Relaxed structures from a DFT study of the aqueous equilibrium [TeO(OH)2(H2O)2] + C6H6O2 ⇌ [Te(C6H4O2)(OH)2(H2O)] + 2 H2O; ligand, in any protonation state: catecholate

They can include metastable forms and fragments. Learned potentials proposed many of the starting structures.

A dissolved species (6 C, 6 H, 4 O and 1 Te atoms, singlet), relaxed in B3LYP-D4 in a continuum of water:
17
pbc="F F F"
Te 0.522 1.612 2.116
O 0.366 -0.299 1.512
C 0.324 -0.488 0.158
C 0.113 -1.743 -0.409
C 0.067 -1.852 -1.806
C 0.229 -0.718 -2.61
C 0.443 0.542 -2.036
C 0.498 0.659 -0.644
O 0.723 1.813 0.015
H -0.015 -2.614 0.237
H -0.1 -2.83 -2.263
H 0.191 -0.811 -3.698
H 0.574 1.433 -2.654
O -1.343 2.152 1.751
O -0.009 0.851 3.908
H -0.713 0.18 3.849
H -1.868 2.113 2.573

A dissolved species (6 C, 8 H, 5 O and 1 Te atoms, singlet), relaxed in B3LYP-D4 in a continuum of water:
20
pbc="F F F"
Te 1.908 1.182 0.691
O 0.6 -0.328 0.974
C -0.476 -0.343 0.134
C -1.489 -1.293 0.244
C -2.569 -1.241 -0.648
C -2.624 -0.248 -1.633
C -1.602 0.705 -1.744
C -0.52 0.658 -0.861
O 0.521 1.513 -0.89
H -1.428 -2.058 1.022
H -3.369 -1.98 -0.567
H -3.469 -0.212 -2.325
H -1.634 1.483 -2.51
O 2.694 0.471 2.42
O 2.943 -0.876 -0.697
O 0.778 2.489 1.684
H 2.027 0.063 3
H 2.721 -1.702 -0.237
H 3.913 -0.828 -0.667
H 1.078 2.548 2.609

A dissolved species (6 C, 8 H, 5 O and 1 Te atoms, singlet), relaxed in B3LYP-D4 in a continuum of water:
20
pbc="F F F"
Te -1.335 1.375 -2.016
O -1.209 -0.507 -1.045
C -0.242 -0.924 -0.186
C 0.809 -1.737 -0.638
C 1.778 -2.221 0.246
C 1.708 -1.882 1.601
C 0.68 -1.055 2.064
C -0.291 -0.562 1.184
O -1.275 0.236 1.681
H 0.836 -1.995 -1.7
H 2.582 -2.861 -0.125
H 2.458 -2.254 2.303
H 0.618 -0.772 3.117
O -2.267 1.823 -0.325
O 0.534 1.684 -1.485
O -1.32 3.346 -2.481
H -1.721 0.741 0.963
H 0.928 0.885 -1.082
H -2.419 2.783 -0.248
H -0.851 3.897 -1.829

A dissolved species (6 C, 10 H, 6 O and 1 Te atoms, singlet), relaxed in B3LYP-D4 in a continuum of water:
23
pbc="F F F"
Te -0.297 2.413 -0.034
O 0.218 -1.324 2.194
C 0.47 -1.524 0.867
C 0.332 -2.794 0.309
C 0.586 -2.987 -1.055
C 0.986 -1.912 -1.854
C 1.134 -0.637 -1.29
C 0.87 -0.426 0.071
O 0.968 0.781 0.673
H 0.022 -3.625 0.948
H 0.473 -3.984 -1.488
H 1.192 -2.061 -2.917
H 1.452 0.212 -1.9
O -1.489 1.939 1.464
O -1.383 4.115 -0.123
O -2.023 0.482 -1.217
O 0.992 3.447 1.045
H 0.438 -0.396 2.396
H -1.233 1.069 1.82
H -1.563 4.499 0.754
H -1.363 -0.162 -1.525
H 1.697 2.846 1.351
H -2.479 0.029 -0.49

A dissolved species with 12 outer waters (6 C, 30 H, 16 O and 1 Te atoms, singlet), relaxed in B3LYP-D4 in a continuum of water:
53
pbc="F F F"
Te 1.136 0.865 -0.45
O 1.561 -0.647 -1.736
C 1.346 -0.368 -3.056
C 1.439 -1.344 -4.046
C 1.193 -0.988 -5.379
C 0.855 0.33 -5.708
C 0.76 1.311 -4.711
C 1.014 0.964 -3.382
O 0.971 1.839 -2.354
H 1.699 -2.368 -3.769
H 1.266 -1.747 -6.161
H 0.663 0.602 -6.749
H 0.499 2.344 -4.954
O -0.802 0.626 -0.669
O 1.135 -0.622 0.959
H 0.531 -1.372 0.726
H -1.245 0.172 0.104
O -0.664 4.035 -2.092
H -0.057 3.305 -2.353
H -1.528 3.579 -2.004
O 0.322 3.263 0.429
H -0.102 3.655 -0.369
H -0.406 3.117 1.087
O 2.26 -2.08 3.053
H 2.014 -1.469 2.322
H 1.671 -2.861 2.905
O 0.984 -0.866 5.178
H 1.498 -1.354 4.487
H 0.499 -1.552 5.661
O -2.288 -0.493 1.312
H -2.983 0.199 1.237
H -1.759 -0.25 2.108
O -1.551 2.75 2.35
H -2.385 2.46 1.92
H -1.149 1.924 2.703
O -3.807 1.787 0.953
H -4.739 2.007 1.097
H -3.607 2.014 0.012
O 0.431 -4.079 2.572
H 0.782 -4.911 2.222
H -0.036 -3.657 1.814
O -2.787 2.254 -1.554
H -2.042 1.64 -1.341
H -3.243 1.859 -2.312
O 4.909 -2.822 2.841
H 3.956 -2.568 2.885
H 5.011 -3.244 1.975
O -0.378 0.349 3.091
H -0.017 -0.032 3.925
H 0.242 0.046 2.387
O -0.733 -2.63 0.521
H -1.48 -2.018 0.7
H -0.861 -2.951 -0.385

A dissolved species with 12 outer waters (6 C, 32 H, 17 O and 1 Te atoms, singlet), relaxed in B3LYP-D4 in a continuum of water:
56
pbc="F F F"
Te -0.597 0.661 -0.275
O -2.043 -0.687 0.197
C -3.073 -0.78 -0.698
C -4.128 -1.67 -0.516
C -5.158 -1.708 -1.467
C -5.119 -0.864 -2.583
C -4.051 0.026 -2.767
C -3.019 0.069 -1.824
O -1.941 0.869 -1.921
H -4.14 -2.32 0.361
H -5.991 -2.401 -1.33
H -5.923 -0.897 -3.321
H -4.007 0.685 -3.637
O 0.205 0.019 1.516
O 0.292 -1.518 -1.201
O -1.643 2.111 0.622
H -0.227 0.44 2.293
H 0.357 -2.1 -0.399
H 1.225 -1.241 -1.39
H -1.616 2.034 1.61
O 2.756 -0.39 -1.577
H 2.82 -0.003 -0.668
H 2.367 0.312 -2.156
O -1.207 4.442 -0.746
H -1.169 5.202 -0.147
H -1.416 3.668 -0.171
O 2.846 0.541 1.009
H 1.935 0.322 1.321
H 3.464 -0.015 1.545
O 4.509 -1.172 2.355
H 4.351 -1.203 3.311
H 4.098 -1.998 1.998
O 3.848 -2.891 -1.468
H 3.358 -3.484 -2.058
H 3.465 -1.996 -1.627
O 1.48 1.471 -3.137
H 1.37 2.285 -2.575
H 0.582 1.125 -3.253
O -1.462 1.417 3.257
H -1.461 1.867 4.114
H -2.113 0.673 3.313
O 0.524 -2.711 1.235
H 1.483 -2.924 1.283
H 0.442 -1.775 1.527
O 2.867 3.228 0.65
H 2.492 3.632 1.447
H 2.897 2.257 0.844
O 1.331 3.69 -1.6
H 0.437 3.975 -1.3
H 1.848 3.53 -0.774
O 3.254 -3.294 1.153
H 3.518 -4.19 1.413
H 3.481 -3.214 0.189
O -3.026 -0.747 2.827
H -2.721 -1.551 3.274
H -2.649 -0.804 1.922
